DFT results

When outward hopping of atomic B at the Rh(110) facet (1.6 B atoms/nm², from the lowest-energy site at a depth of 2.15–4.3 Å to the lowest-energy site within 2.15 Å below the surface) is calculated with rev-vdW-DF2 + harmonic transition-state theory (remark: not checked against measurements), the log₁₀[k(200 °C)/s⁻¹] is -6.0, the log₁₀[k(300 °C)/s⁻¹] is -2.7 and the log₁₀[k(400 °C)/s⁻¹] is -0.3. We ran BEEF-vdW + harmonic transition-state theory on rescaled rev-vdW-DF2 geometries and vibrations on H penetration into Mo(100) (1.3 H atoms per nm², from the lowest-energy adsorption site to the lowest-energy subsurface site at depth ≤ 2.15 Å, without tunneling) (remark: the same calculation in rev-vdW-DF2 missed its lab check; rough, as the saddle is mainly a motion of other atoms) and found that its log₁₀[k(200 °C)/s⁻¹] is -1.5, its log₁₀[k(300 °C)/s⁻¹] is 1.0 and its log₁₀[k(400 °C)/s⁻¹] is 2.8. We ran BEEF-vdW + harmonic transition-state theory on rescaled rev-vdW-DF2 geometries and vibrations on inward migration of O at the N-terminated (10-11) surface of ε-TaN (8 O adatoms per cell (9.5 per nm²), the least tightly bound one going from its lowest-energy adsorbed state to its lowest-energy absorbed state up to 2.15 Å deep, the rest staying on the surface) (remark: not checked against measurements; the layer reconstructs the surface, and other reconstructions may be lower; metastable, as a structure with a displaced host atom lies lower; the highest saddle may be that of a move along the surface; the saddle leads to a state with a displaced host atom) and found that its log₁₀[k(200 °C)/s⁻¹] is -9.7, its log₁₀[k(300 °C)/s⁻¹] is -5.7 and its log₁₀[k(400 °C)/s⁻¹] is -2.9.